DFT results

the Boltzmann equation for a metal (on r2SCAN's electron-phonon coupling, with PBEsol's spin-orbit correction) predicts that platinum digermanide (PtGe2) (Pnnm) has an electronic mean free path ℓ at room temperature of 6.9 nm, a phonon-limited electrical resistivity at room temperature of 31.24 μΩ·cm, a line resistivity at 8 nm linewidth and 300 K (square cross-section, r2SCAN with any spin-orbit coupling correction) of 35.3 μΩ·cm, a Drude relaxation time at room temperature (r2SCAN, with any spin-orbit correction) of 10.1 fs, a r2SCAN electrical resistivity anisotropy ratio (max/min, including any SOC correction) of 2.26 and a phonon-limited resistivity at room temperature along the most conductive direction (r2SCAN, with any spin-orbit correction) of 21.14 μΩ·cm. Measurements on PtGe2 (Pnnm) find a resistivity of 28.2 μΩ cm. r²SCAN predicts that an Al1 Er1 Mn1(1 2 1) slab (Imma) has a surface energy σ of 1.43 J m⁻². AMSET without the carriers' screening of phonons (r2SCAN's bands fitted to HSE06's, with spin-orbit coupling) gives Cd1 Mg1 Te4 Zn2 (I-42m) a p-type carrier mobility at 900 K computed with AMSET of 14 cm²/(V s), a p-type PF_max (AMSET, 900 K) of 14.8 μW/(cm K²), a S (AMSET, p = 10¹⁹ cm⁻³, T = 900 K) of 442 uV/K, a peak p-type ZT at 900 K with an assumed lattice thermal conductivity of 0.80, a μh (AMSET, 900 K, second-best axis) of 14 cm²/(V s) and a Fröhlich scattering rate for holes in the pristine material at 900 K of 172.4 per ps. r2SCAN+rVV10, averaged at 300 K predicts that Bi2 Sn2 Te5 (P-3m1) has a mean hole effective mass mh* of 0.31 m_e.